First-principles data

According to r²SCAN+rVV10, orthorhombic C2H10N2S4W in P212121, orthorhombic has an energy of formation of -0.35 eV/atom.